DFT results

At the r²SCAN level, ZnSiAsP in I212121 shows a volume of 20 Å³/atom.
According to r²SCANh, YSc7In24S48 in R3 has a volume of 22 Å³/atom.